Within HSE06, the Hg_Si defect in alpha-quartz SiO2 (#154) (charge -1, spin 1/2, about C2 symmetry, nucleus: Hg with 4 O at 1.98 to 2.20 Å, part of the defect and with the most spin) (remark: the isotropic part lacks core polarization) is found to have a ¹⁹⁹Hg principal hyperfine constant A_1 (smallest in magnitude) of -4.06 MHz, a middle principal ¹⁹⁹Hg hyperfine interaction constant by absolute value of -68.8 MHz and a ¹⁹⁹Hg principal hyperfine constant A_3 (largest in magnitude) of 278 MHz.